compound  space group  case  method  remark  result
Mg2CeNi9  R-3m, #166  -  GGA-PBEsol  -  lattice constant a 4.782 Å; lattice constant c 23.44 Å
Al2BAs3  Imm2, #44  (010) surface, thickness t = 22.8 Å  LDA  -  ionization potential 4.79 eV
InSbSe3  -  lead incorporated on the indium sublattice in a sheet, x_Pb = 25%  mTASK  doubtful: the moment doesn't fit the electron count, so bands are partly filled on this k-mesh  theoretical widest gap near the Fermi level 1.112 eV; theoretical gap between filled and empty levels 0.000 eV
Ta2CoNi5Al4  I4/mmm, #139  -  r²SCAN  -  volume 12.4 Å³ per atom